Q: What does PBEsol give for Sc2CuZnSi4 (space group P-4m2)?
A: The ΔH$_{f}$ is -0.5 eV atom⁻¹.

Q: What does LDA give for FeCo$_{9}$ (space group Amm2) (uniaxially strained by -3% along [010])?
A: The total magnetic moment per atom is 1.6 μB/atom.